gaseous VCl2(OSiMe3) (name: dichloro(trimethylsiloxo)vanadium) was studied in ωB97M-V//ωB97X-D3(BJ) (remark: not checked against measurements), where its adiabatic electron affinity equals 2.31 eV. gaseous InMe2(iPr-amd) (name: (N,N'-diisopropylacetamidinato)dimethylindium) was studied in PBE0-D3(BJ)//ωB97X-D3(BJ) (remark: not checked against measurements; the ion is at best metastable), where its adiabatic electron affinity (the anion is rearranged) equals -0.15 eV and its anion vertical detachment energy (the anion is rearranged) equals 1.73 eV. Within ωB97M-V//ωB97X-D3(BJ), gaseous TaCl3(hfac) (name: trichloro(hexafluoroacetylacetonato)tantalum) (remark: not checked against measurements) is found to have an adiabatic electron affinity of 2.87 eV. Within r2SCAN-D4//ωB97X-D3(BJ), gaseous MoCl3(NCMe) (name: (acetonitrile)trichloromolybdenum) (remark: not checked against measurements; the ion may have a lower form) is found to have an adiabatic electron affinity (the anion is rearranged) of 2.57 eV. gaseous TaO2 (name: tantalum dioxide) was studied in ωB97M-V//ωB97X-D3(BJ) (remark: lacks much of the ion's spin-orbit lowering), where its adiabatic electron affinity equals 2.30 eV. gaseous ZrH2 (name: zirconium dihydride) was studied in ωB97M-V//ωB97X-D3(BJ), where its adiabatic electron affinity equals 0.70 eV. gaseous TaCl2(OH) (name: dichloro(hydroxo)tantalum) was studied in CCSD(T)//ωB97X-D3(BJ) (remark: not checked against measurements; a ground state's spin is unsure), where its adiabatic electron affinity (the anion is rearranged) equals 1.03 eV. Within r2SCAN-D4//ωB97X-D3(BJ), gaseous Mo(O)EtCl (name: chloro(ethyl)oxomolybdenum) (remark: not checked against measurements; a ground state's spin is unsure; this method's vertical and adiabatic electronic energies are in an impossible order, so at least one is poor) is found to have an adiabatic electron affinity (the anion is rearranged) of 2.52 eV. gaseous MnCp(CO)2(NCMe) (name: (acetonitrile)dicarbonyl(cyclopentadienyl)manganese) was studied in PBE0-D3(BJ)//ωB97X-D3(BJ) (remark: not checked against measurements; the double hybrid and the other functionals disagree; the ion may have a lower form), where its adiabatic electron affinity (the anion is in loosely held pieces) equals 0.78 eV. Within ωB97M-V//ωB97X-D3(BJ), gaseous NbF4(py) (name: tetrafluoro(pyridine)niobium) (remark: not checked against measurements) is found to have an adiabatic electron affinity of 1.21 eV. Within ωB97M-V//ωB97X-D3(BJ), gaseous FeO (name: iron monoxide) (remark: spin-contaminated) is found to have an adiabatic electron affinity of 1.58 eV. gaseous Mo(EtCp)(CO)2 (name: dicarbonyl(ethylcyclopentadienyl)molybdenum) was studied in PBE0-D3(BJ)//ωB97X-D3(BJ), where its adiabatic electron affinity equals 1.57 eV. gaseous PtMe2(NH2) (name: amidodimethylplatinum) was studied in ωB97M-V//ωB97X-D3(BJ) (remark: not checked against measurements), where its adiabatic electron affinity equals 2.07 eV. gaseous IrClBr3 (name: tribromochloroiridium) was studied in r2SCAN-D4//ωB97X-D3(BJ) (remark: not checked against measurements; a ground state's spin is unsure; this method's vertical and adiabatic electronic energies are in an impossible order, so at least one is poor), where its adiabatic electron affinity equals 4.21 eV. Within CCSD(T)//ωB97X-D3(BJ), gaseous SnMe3(OMe) (name: methoxotrimethyltin) (remark: not checked against measurements; the ion is at best metastable) is found to have an adiabatic electron affinity of -0.35 eV and an anion vertical detachment energy of 1.27 eV. gaseous CoCp(PMe3) (name: (cyclopentadienyl)(trimethylphosphine)cobalt) was studied in r2SCAN-D4//ωB97X-D3(BJ) (remark: not checked against measurements; more diffuse functions might bind the anion more; the ion is at best metastable; a dipole-bound anion wouldn't show in this basis), where its adiabatic electron affinity equals 0.15 eV.